crystal	system	functional	remark	¹⁷O NMR quadrupolar coupling parameter C_Q [MHz]
amorphous InGaZnO4 (cooled at 270 K/ps)	O atom (bonded to 1 In, 1 Ga and 1 Zn at 1.84 to 2.09 Å), defect-free, quenched sample 1	r2SCAN with semicore states	such values missed their lab check; a learned potential made the glass	-5.71